Simulation summary

[DFT (r2SCAN)] Pb2CdS3 (Immm): E_form = -0.69 eV per atom